DFT results

According to Boltzmann equation in r2SCAN, orthorhombic SnSr<sub>2</sub>S<sub>4</sub> (space group Pnma) has an off-diagonal share of the lattice thermal conductivity at room temperature from r2SCAN Boltzmann transport of 7.27 %, a κ<sub>L</sub> anisotropy (max/min) at room temperature from the r²SCAN phonon BTE of 1.81, a lattice thermal conductivity along the least conductive direction at room temperature (BTE, r2SCAN) of 1.62 W/(m·K), an average phonon broadening relative to mode frequency at room temperature from the BTE with the r2SCAN functional of 2.17 % and a r2SCAN direction-averaged lattice thermal conductivity κ<sub>L</sub> at room temperature of 2.4 W/(m·K). According to Boltzmann equation in r2SCAN, pyrite-type ZnSe2 (space group Pa-3) has an off-diagonal share of the lattice thermal conductivity at room temperature from r2SCAN Boltzmann transport of 21.00 %, a κ<sub>L</sub> anisotropy (max/min) at room temperature from the r²SCAN phonon BTE of 1.00, a lattice thermal conductivity along the least conductive direction at room temperature (BTE, r2SCAN) of 1.43 W/(m·K), an average phonon broadening relative to mode frequency at room temperature from the BTE with the r2SCAN functional of 5.60 %, a BTE-calculated mean phonon thermal conductivity κ<sub>ph</sub> at room temperature using the r²SCAN functional of 1.43 W/(m·K) and a r2SCAN orientationally averaged lattice thermal conductivity κ<sub>lat</sub> for 20 nm grains at room temperature of 0.9 W/(m·K). According to Boltzmann equation in r2SCAN, olivine-type Mn<sub>2</sub>SiS<sub>4</sub> (space group Pnma) has an off-diagonal share of the lattice thermal conductivity at room temperature from r2SCAN Boltzmann transport of 12.00 % and a mode-averaged phonon linewidth normalized by frequency at room temperature with the r2SCAN meta-GGA of 2.8 %. At the Boltzmann equation in r2SCAN+rVV10 level, monoclinic Cd<sub>2</sub>Mg<sub>2</sub>TeSe<sub>3</sub> (space group C2) shows an off-diagonal share of the lattice thermal conductivity at room temperature from r2SCAN Boltzmann transport of 1.68 %, a κ<sub>L</sub> anisotropy (max/min) at room temperature from the r²SCAN phonon BTE of 1.10, a lattice thermal conductivity along the least conductive direction at room temperature (BTE, r2SCAN) of 4.20 W/(m·K), an average phonon broadening relative to mode frequency at room temperature from the BTE with the r2SCAN functional of 1.36 % and an average κ<sub>lat</sub> (r2SCAN+vdW, 300 K) of 4.39 W/(m·K).